Computed values

HISS gives In<sub>2</sub>Al<sub>2</sub>NP<sub>3</sub> (#38) ((001) in-plane biaxial strain of -3%) a computed E<sub>g</sub>^dir of 0.297 eV, a total energy per atom referenced to zero strain of 16.23 meV per atom and a mean in-plane normal stress in the tension-positive convention of -4.488 GPa.
WC predicts that ordered AlP<sub>0.5</sub>As<sub>0.5</sub> (#156) has a computed E<sub>g</sub>^dir of 1.892 eV.